First-principles data

When the reaction O-Fe(iPr-amd)* + NH3 → O-Fe(NH2)* + HiPr-amd (co-reactant's ligand exchange; following O-H* + Fe(iPr-amd)2 → O-Fe(iPr-amd)* + HiPr-amd; the grafted Fe is bonded to one O and one OH of the surface; iPr-amd = N,N'-diisopropylacetamidinato) on SiO$_{2}$(101) surface (α-cristobalite) bearing 4.9 OH/nm² as single silanols (1.63 nm² simulation cell) is calculated with transition-state theory on RPBE//r2SCAN+rVV10 (remark: r2SCAN+rVV10 missed its lab check on barriers), the log10(k/s⁻¹) from the adsorbed state at 300 °C is 7.3 and the log10(k/s⁻¹) from the adsorbed state at 400 °C is 8.0.